Calculated properties

## YSn3 (Pm-3m), (111) surface, 8.0 Å film
r²SCAN results
work function Φ: 3.95 eV

## Fe4Ni (I4/m), (110) surface, 8.8 Å film
GGA-PBEsol results
work function Φ: 4.16 eV

## full-Heusler Co<sub>2</sub>CrSi, (110) surface, 3.9 Å film
GGA-PBEsol results
work function Φ: 4.69 eV

## hcp Cu, (0001) surface, 4.1 Å film
r²SCAN results
work function Φ: 4.79 eV
lab value: Cu (Fm-3m): work function 4.59 eV

## Ni, (001) surface, 5.2 Å film
GGA-PBE results
work function Φ: 4.77 eV
lab value: work function 5.22 eV ((001) face)

## Ta, film with its surfaces parallel to the (110) planes, about 14 Å thick, with Fe for the outermost Ta
GGA-PBE results
work function Φ: 4.02 eV

## PtTe (R-3m), 2D slab, 4 layers
r2SCAN+rVV10 results
work function Φ: 4.75 eV

## TiSi2-type TiGe<sub>2</sub>, (010) surface, 8.5 Å film
r²SCAN results
work function Φ: 4.50 eV

## SnAuY, film with its surfaces parallel to the (10-10) planes, about 8 Å thick, with Ge for the outermost Sn
r²SCAN results
work function Φ: 4.45 eV

## PdHf<sub>2</sub>, film with its surfaces parallel to the (100) planes, about 8 Å thick, with Hg for the outermost Pd
GGA-PBE results
work function Φ: 2.69 eV

## NiRuSi<sub>2</sub>, film with its surfaces parallel to the (110) planes, about 8 Å thick, with Ir for the outermost Ru
GGA-PBEsol results
work function Φ: 5.00 eV

## PtMg<sub>2</sub>Si (P6<sub>3</sub>/mmc), (10-10) surface, 11.0 Å film
LDA results
work function Φ: 3.89 eV

## Pb<sub>3</sub>Ba (R-3m), (0001) surface, 14.2 Å film
GGA-PBE results
work function Φ: 3.13 eV

## MoNbS<sub>4</sub>, substitutional bismuth on the molybdenum site (BiMo) in a sheet, under -1% of biaxial strain in its plane, 25% Bi
GGA-PBE results
work function Φ: 5.83 eV

## MnCoSi (Pnma), (100) surface, 5.6 Å film
LDA results
work function Φ: 4.33 eV

## Fe<sub>6</sub>Mn (C2/m), (100) surface, 8.9 Å film
GGA-PBEsol results
work function Φ: 3.92 eV